First-principles data

| formula | space group | functional | wavelength (dip in reflectance) [nm] | reflectance (dip in reflectance) [%] |
|---|---|---|---|---|
| Fe3InSnS2 | R-3m, No. 166 | r²SCAN | 490 | 40 |
| CaLa3Pt8 | R3m | r²SCAN | 490 | 49 |
| Ca2Ag3ZnGa4 | P-4m2, No. 115 | r²SCAN | 400 | 41 |
| Sc5CoAl4 | P4/mmm, No. 123 | r²SCAN | 420 | 51 |
| TiPtAuZn | F-43m, No. 216 | r²SCAN | 460 | 36 |
| ZrPd9Sn2 | P4/mmm | r²SCAN | 620 | 60 |
| Zr3Rh2Cu | Cmmm | r²SCAN | 440 | 33 |
| TiPdIn2 | P4/mmm, No. 123 | r²SCAN | 560 | 44 |
| Ba4Al3Si5 | P-6m2, No. 187 | r²SCAN | 690 | 30 |
| Y2SnGe2 | Cmmm, No. 65 | r²SCAN | 420 | 49 |
| MgNi2Zn3 | P6/mmm | r²SCAN | 610 | 49 |
| Ca5YZn6 | Cmmm, No. 65 | r²SCAN | 580 | 46 |
| Zr2CTe | R3m, No. 160 | r²SCAN | 490 | 37 |
| HfPTe | Immm, No. 71 | r²SCAN | 520 | 38 |
| SrIrPdGa2 | I-4m2, No. 119 | r²SCAN | 740 | 54 |
| Sr2Cu3InGe4 | P-4m2, No. 115 | r²SCAN | 580 | 43 |